Calculated properties

vdW-DF3-opt2 gives NiGaSn (No. 216) a density of states within about 0.4 eV of the Fermi energy of 0.365 states/eV per atom.
r2SCAN+D3(BJ) predicts that the point defect O_{N} (site 1 of 3) in Hf2Zr4CN5 (No. 47) (1/20 substitution) has a density of states within about 0.4 eV of the Fermi energy of 0.304 states/eV per atom.
AM05 gives the point defect Ag_{Ni} (site 6 of 7) in Co6Ni7Cu (No. 156) (Ag doping level: 4.76%) a density of states within about 0.4 eV of the Fermi energy of 1.153 states/eV per atom, an electron spin polarization in an energy window around EF of -63.53 %, a total magnetic moment per cell of 41.03 Bohr magnetons and a max. atomic spin moment ms of 1.688 Bohr magnetons.
LAK gives the neutral point defect Se_{Ag} (site 1 of 2) in MgAg2TeSe4 (No. 74) (32-atom simulation cell) (remark: doubtful) a density of states within about 0.4 eV of the Fermi energy of 0.195 states/eV per atom.
HSE06 hybrid DFT gives Ba substituting for Sr in SrScAs (I4/mmm) (1 in 10) a density of states within about 0.4 eV of the Fermi energy of 0.781 states/eV per atom.
DFT (PBEsol) gives the point defect Ti_{V} in NiV2S4 (No. 2) (1/10 substitution) a density of states within about 0.4 eV of the Fermi energy of 0.692 states/eV per atom.
HSE06 hybrid DFT predicts that Sb substituting for S in Nb2W2STe7 (P3m1) (1 in 4) has a density of states within about 0.4 eV of the Fermi energy of 0.399 states/eV per atom.
r2SCAN+SOC gives the point defect Ga_{In} in Pd2Au3In (No. 70) (Ga doping level: 16.7%) a density of states within about 0.4 eV of the Fermi energy of 0.331 states/eV per atom.
HSE06 hybrid DFT predicts that the neutral point defect V_{Co} in FeCo3Ni3 (No. 176) (28-atom simulation cell) (remark: doubtful: the cells may be in different spin or electronic states, so their differences needn't come from the stated change) has a density of states within about 0.4 eV of the Fermi energy of 0.300 states/eV per atom, an electron spin polarization in an energy window around EF of -28.48 %, a total magnetic moment per cell of 41.75 Bohr magnetons and a max. atomic spin moment ms of 3.374 Bohr magnetons.
DFT (PBEsol) gives the point defect Mn_{Mg} (site 1 of 3) in Ca6Mg5Al (No. 12) (1/10 substitution) a density of states within about 0.4 eV of the Fermi energy of 0.814 states/eV per atom, an electron spin polarization in an energy window around EF of -7.90 %, a total magnetic moment per cell of 4.102 Bohr magnetons and a max. atomic spin moment ms of 4.318 Bohr magnetons.
TM predicts that Ta2CrFe (No. 221) has a density of states within about 0.4 eV of the Fermi energy of 0.662 states/eV per atom, an electron spin polarization in an energy window around EF of 27.60 % and a max. atomic spin moment ms of 0.910 Bohr magnetons.
DFT (PBEsol) predicts that the point defect Ga_{Al} (next to 4 Al, 2 Nb, 4 Ni and 4 Ru) in NbRu2NiAl2 (No. 38) (Ga doping level: 25%) has a density of states within about 0.4 eV of the Fermi energy of 0.557 states/eV per atom.
DFT (PBEsol) gives Hf8C4N3 (No. 12) a density of states within about 0.4 eV of the Fermi energy of 0.244 states/eV per atom.
OFR2 predicts that the point defect Sb_{Sn} in A15 niobium stannide (1/8 substitution) has a density of states within about 0.4 eV of the Fermi energy of 1.143 states/eV per atom.
vdW-DF3-opt1 gives BaPtBiO6 (No. 149) a density of states within about 0.4 eV of the Fermi energy of 0.618 states/eV per atom.
HSE12s gives Ca2Pt3PdSi4 (No. 21) a density of states within about 0.4 eV of the Fermi energy of 0.335 states/eV per atom.
HISS predicts that the point defect Ta_{Ti} in L12 titanium trialuminide (No. 221) (1/8 substitution) has a density of states within about 0.4 eV of the Fermi energy of 0.425 states/eV per atom.
r2SCAN meta-GGA predicts that the neutral point defect Cu_{i} in CaCu2Zn2 (No. 139) (25-atom simulation cell) has a density of states within about 0.4 eV of the Fermi energy of 0.410 states/eV per atom.
HSE06 hybrid DFT gives the neutral point defect O_{i} in La3InO3 (No. 12) (28-atom simulation cell) (remark: doubtful: the cell may not be fully relaxed) a density of states within about 0.4 eV of the Fermi energy of 0.260 states/eV per atom.
DFT (PBEsol) predicts that the neutral point defect V_{Cu} in UCu2As2 (No. 164) (30-atom simulation cell) has a density of states within about 0.4 eV of the Fermi energy of 1.048 states/eV per atom, an electron spin polarization in an energy window around EF of 89.51 %, a total magnetic moment per cell of 11 Bohr magnetons and a max. atomic spin moment ms of 1.752 Bohr magnetons.
DFT (PBEsol) predicts that IrWO5 (Amm2) has a density of states within about 0.4 eV of the Fermi energy of 0.265 states/eV per atom.
DFT (PBEsol) predicts that the neutral point defect V_{Al} (12-fold site) in YRhAl5 (No. 123) (56-atom simulation cell) has a density of states within about 0.4 eV of the Fermi energy of 0.295 states/eV per atom.
HISS gives Ti4PdAu (No. 123) a density of states within about 0.4 eV of the Fermi energy of 0.419 states/eV per atom.
DFT-LDA predicts that the point defect Cd_{Ni} in Ni3Sn (No. 194) (1/18 substitution) has a density of states within about 0.4 eV of the Fermi energy of 0.739 states/eV per atom.